Hf(NEtMe)4 adsorbed on GaN(0001), with NH2 on three in four of the top Ga atoms and NH3 on the rest, intact molecule, surface coverage 0.95 nm^-2 / r2SCAN+rVV10 (remark: the slab has an unscreened polarization field) / q_ads (Bader, net) -0.01 e / ΔE_vac on adsorption -0.13 eV
SiHI2 adsorbed on Ru/Si-terminated CsCl-type RuSi(110) precovered with 16.5 Ru per nm², supercell area of 0.97 nm² / rev-vdW-DF2 (remark: the program warned about an electronic state; an adsorbed state may be short-lived) / total net Bader charge summed over the adsorbate atoms -0.04 e / adsorption-induced work function change -0.80 eV / highest unscaled harmonic adsorbate frequency ω_max 1957 cm^-1
MoBr4 adsorbed on the silicon-terminated (112) face of tetragonal MoSi2 already covered with 19.4 molybdenum atoms per square nanometer, supercell area of 1.24 nm² / rev-vdW-DF2 (remark: a bond is so stretched that an adsorbate may be little more than its pieces; an adsorbed state may be short-lived; it may split as it lands) / total net Bader charge summed over the adsorbate atoms -1.61 e / adsorption-induced work function change 0.28 eV / highest unscaled harmonic adsorbate frequency ω_max 201 cm^-1
HI on the Al/Rh-terminated (110) surface of RhAl at an initial I coverage of 4.9 atoms nm⁻², supercell area of 1.01 nm² / rev-vdW-DF2 (remark: an adsorbed state may be short-lived) / total net Bader charge summed over the adsorbate atoms -0.04 e / adsorption-induced work function change 0.03 eV / highest unscaled harmonic adsorbate frequency ω_max 1994 cm^-1
MeOH adsorbed on fluorinated monoclinic ZrO2(001), with 7.5 bridging F per nm², intact molecule, surface coverage 0.93 nm^-2 / r2SCAN+rVV10 / q_ads (Bader, net) 0.06 e / ΔE_vac on adsorption -0.59 eV
TaCl5 adsorbed on bare Ti(0001), coverage 0.84 per nm², intact / r2SCAN+rVV10 (remark: the slab's magnetism is unchecked; the slab's magnetism is probably much exaggerated; at best metastable, as a reacted form is lower in r2SCAN+rVV10; some Bader basins are ill defined) / q_ads (Bader, net) -2.84 e
NH3 adsorbed at Ir(111) with 2.5 nm⁻² of pre-adsorbed Me-amd, 1.61 nm² cell, Me-amd: N,N'-dimethylacetamidinate / rev-vdW-DF2 / total net Bader charge summed over the adsorbate atoms 0.17 e / adsorption-induced work function change -0.22 eV / highest unscaled harmonic adsorbate frequency ω_max 3425 cm^-1
atomic I adsorbed on Si-terminated NbSi2(10-12) precovered with 9.1 Cl per nm², 1.53 nm² cell / rev-vdW-DF2 (remark: the surface itself rearranges; the layer rearranges into a higher form than its reference, and a lower one may exist; the layer has a lower arrangement that the search missed; the search may have missed a lower arrangement of the layer; may include a further rebuilding of the surface) / total net Bader charge summed over the adsorbate atoms -0.23 e / adsorption-induced work function change -0.01 eV / highest unscaled harmonic adsorbate frequency ω_max 119 cm^-1